DFT results

r²SCAN predicts that Ga5P3Se2S (No. 25) has a band gap pressure coefficient of 38.0 meV/GPa, a calculated band gap volume deformation potential of -2.30 eV and a K of 60.6 GPa.
r2SCAN+rVV10 predicts that arsenic pentafluoride (No. 87) has a band gap pressure coefficient of -4.6 meV/GPa, a calculated band gap volume deformation potential of 0.08 eV, a calculated dE_g^dir/d ln V of -0.89 eV and a K of 17.0 GPa.